When a C atom (bonded to 3 H and N; one of 4 alike) of intact adsorbed Hf(NEtMe)4 on SiO₂ (amorphous, 4.1 surface OH per nm²) (0.69 nm⁻² coverage) is calculated with r2SCAN on r2SCAN+rVV10 geometries (remark: one small patch, and a learned potential made the glass; the surface is metastable, as it has a lower form; at best metastable, as a reacted form is lower), the Bader charge of C (ground state) is 0.47 e, the Bader charge of C (with the core hole, counting its charge) is -0.74 e, the adsorbate's gain of Bader electrons with the core hole (which overstates the charge transfer) is 0.08 and the range of the initial-state C 1s shifts over the like atoms (highest less lowest) is 0.32 eV.